Simulation summary

formula; symmetry; functional; formation energy [eV per atom]
CeSiBO5; P31, No. 144; r2SCAN+U; -3.3
CsCu3O2; P63/mmc; r2SCAN; -0.8